monoclinic HfO2, Si–Sn complex (Si_Hf–Sn_Hf), charge -1, spin 1/2, about C1 symmetry, nucleus: Si with 4 O at 1.65 to 1.72 Å, part of the defect, 3.92 Å from the atom with the most spin | PBEsol on HSE06 geometries (remark: this charge is never the stable one; the isotropic part lacks core polarization) | isotropic hyperfine interaction with the ²⁹Si nucleus -26.9 MHz | ²⁹Si anisotropic HFCC A_aniso (A∥ = A_iso + 2A_aniso) -1.05 MHz